Simulation summary

1. BaCaMg in C2/m, point defect Zr_Ca, substitution level 1/12: HSE energy of substitution 1.87 eV
2. In3Ga4P3As4 in R3m, point defect Ge_In (next to 4 As), substitution level 1/9: DFT-LDA (remark: doubtful: it includes the strain energy of another functional's geometry) energy of substitution 0.61 eV